First-principles data

## InGaS2 (P3m1), sheet, 1 layer
PBE+D3(BJ) results
remark: doubtful
ionization potential: 6.2 eV

## NiAl (P6/mmm), (10-11) surface, 7.6 Å film
PBE results
remark: doubtful: it includes the strain energy of another functional's geometry
surface formation energy: 2.5 J/m^2

## Cd2HgZnTe4 (P3m1), neutral Cd-on-Zn antisite, 32-atom cell, from the pure elements
PBEsol results
defect formation enthalpy ΔH_f: -0.1 eV

## LaY3P4(100) surface (I4/mmm), 5.8 Å thick
PBE results
electron work function: 3.7 eV

## LiCuAl10O16 (P2/m)
PBE+D4 results
calculated largest energy gap near the Fermi level: 0.647 eV
calculated E_gap (HOMO-LUMO): 0.386 eV

## 2H-TaS2, free-standing 2D crystal, 1-layer
PBE+D3(BJ) results
cleavage energy: 0.6 J/m^2

## spinel CdGa2O4 (Fd-3m), lead atom occupying a gallium lattice site, 1 of 8 replaced
PBE results
substitution energy E_sub: 3.1 eV

## Ta (Im-3m), W substituting for Ta, 1 in 32
PET-MAD-S 1.6 (machine-learned potential) results
substitution energy E_sub: -0.2 eV

## In2Ga3As4Sb(11-20) surface (R3m), 8.4 Å thick
LDA results
ionization potential: 5.0 eV

## 2H-LiNbS2
PBE results
remark: doubtful: it includes the strain energy of another functional's geometry
formation energy: -1.4 eV atom⁻¹

## CoCuAl2 (P4/mmm)
PBE results
length of lattice vector a: 2.887 angstrom
c: 5.996 angstrom
density: 5.863 g cm⁻³
average nearest-neighbor distance ⟨d_NN⟩: 2.505 angstrom
shortest interatomic contact: 2.475 angstrom

## VCo4Ni3Si4 (Pm), neutral silicon-on-nickel antisite (site 3 of 3), supercell size: 24 atoms
PBEsol results
average outward displacement of the defect's nearest neighbors: 0.004 angstrom
greatest distance moved by any host atom: 0.269 angstrom

## YCI, neutral iodine-site vacancy in a sheet, supercell size: 24 atoms
PBEsol results
mean density of states in a window of roughly ±0.4 eV centred on E_F: 0.287 states/eV per atom

## CsRbFCl(110) surface (P4mm), 6.3 Å thick
r2SCAN results
calculated minimum vertical band gap: 5.423 eV

## Sn3SiC4 (P-43m)
r2SCAN+rVV10 results
calculated largest energy gap near the Fermi level: 1.920 eV
calculated E_gap (HOMO-LUMO): 1.920 eV

## beta-brass (CuZn) (Pm-3m), (110) surface, 8.4 Å thick
PBE results
average nearest-neighbor distance ⟨d_NN⟩: 2.572 angstrom
extent of the slab's atomic coordinates along the surface normal: 6.668 angstrom
shortest interatomic contact: 2.556 angstrom